DFT results

Calculations on PtCo3Fe4 (space group Cmmm) (uniaxially strained by +1% along [010]) with MACE-MPA-0 (machine-learned potential) yield a volume of 12 Å³/atom.

With PBEsol+SOC, we obtain for a two-dimensional crystal of TaHfSe4 (biaxial strain ε_∥ = +1.5%) a work function of 4.9 eV.